Simulation summary

fct CoPt, neutral Co vacancy / r2SCAN with the RPA's correction / energy of a vacancy of Co with the RPA's correction 1.64 eV
Bi1 Te3 Tm1 [R3m], neutral Te vacancy / r2SCAN+D4 (remark: 4f moments left out) / change of the net moment by a vacancy 0.00 μB
Sc2Al3 [Fdd2] / DFT (r2SCAN) / elongation of the equilibrium shape 1.03 / flatness of the equilibrium shape 1.023 / share of the equilibrium shape on its main form of face 27 % / mean surface energy of the equilibrium shape 1.41 J/m² / formation energy of a 5 nm particle -0.243 eV per atom / sphericity of the equilibrium shape 0.97
Al1 B15 Se16 [Cm] / hybrid DFT (HSE06) / calculated band gap 2.61 eV
LaPt2Al3 [C2/m] / DFT (r2SCAN) / volume 18.9 Å³/atom
B1 Ir6 Sc2 [Fm-3m], (311) facet / DFT (r2SCAN) / surface energy 2.86 J/m2
Ag1 Y2 Zn16 [R3m], (11-20) facet / DFT (r2SCAN) / surface energy 1.25 J/m2
O1 Ru1 Zr6 [P-1] / DFT (r2SCAN) / adsorption energy of H by r2SCAN -1.04 eV / adsorption energy of CO by r2SCAN -3.742 eV
Heusler Pd2ZrAl [Fm-3m] / DFT (r2SCAN) / net moment 0.00 μB/atom
La1 Pd1 Sn2 [Cmcm], neutral La vacancy, La-rich chemical potentials / DFT (r2SCAN) / defect formation energy 3.71 eV
Ga4 Sb2 Se1 Sn1 [I-42m] / hybrid DFT (HSE06) / calculated least direct gap 0.67 eV
wittichenite BiCu3S3, neutral Bi vacancy / r2SCAN+rVV10 / change of the net moment by a vacancy 0.00 μB
Lu3 Pd4 [R-3], (10-10) facet / r2SCAN+rVV10 / surface energy 1.59 J/m2
double perovskite Sr2GdRuO6 / hybrid DFT (HSE06) / calculated least direct gap 2.36 eV / calculated band gap with spin-orbit coupling 2.35 eV
Bi1 O8 Pr2 V1 [I-4m2] / DFT (r2SCAN) / energy of formation -2.58 eV/atom
B2 Ba1 O6 Zr1 [R-3c] / hybrid DFT (HSE06) / calculated least direct gap 6.03 eV / calculated band gap with spin-orbit coupling 6.03 eV
ordered Hf0.5Zr0.5Tc [Fm-3m], (210) facet / r2SCAN+rVV10 / surface energy 2.97 J/m2
Bi2 Ca1 O5 [Pbca] / DFT (r2SCAN) / volume 15.4 Å³/atom
Mg3Zn12SiSe16 [I-4m2] / r2SCANh / energy of formation -0.91 eV/atom
Ca1 Sb1 Sr1 [I4/mmm] / r2SCAN+rVV10 / shear modulus 28 GPa / Young's modulus 67 GPa
NiAs-type VP [P63/mmc] / DFT (r2SCAN) / elongation of the equilibrium shape 1.25 / flatness of the equilibrium shape 1 / share of the equilibrium shape on its main form of face 45 % / mean surface energy of the equilibrium shape 1.73 J/m² / formation energy of a 5 nm particle -0.723 eV per atom / sphericity of the equilibrium shape 0.93
Be3 Nb2 Si1 [Fmmm] / LAK / energy of formation -0.46 eV/atom
Mo3 Nb8 O32 Ru1 [P1] / DFT (r2SCAN) / density 4.42 g/cm³ / energy above competing phases 41 meV/atom / cohesive energy 6.21 eV/atom
Ca2 P3 Pa1 [C2/m] / hybrid DFT (HSE06) / calculated least direct gap 1.64 eV